DFT results

Crystal & Symmetry & Case & Theory & Result \\
\hline
Hf2CrIn & #123 & - & HISS & density of states within about 0.4 eV of the Fermi level 0.331 states/eV per atom \\
TiMnRuSi & F-43m & - & PBEsol+DMFT & largest lasting moment of a d shell in the paramagnet 0.861 μB; largest instantaneous moment of a d shell 2.050 μB \\
HfVSnS6 & #8 & 2D sheet, 1 layer & rVV10 & electron affinity 6.07 eV \\
(100)-oriented Ag3Sn surface & #44 & 7.8 Å film & hybrid DFT (HSE06) & work function 4.02 eV \\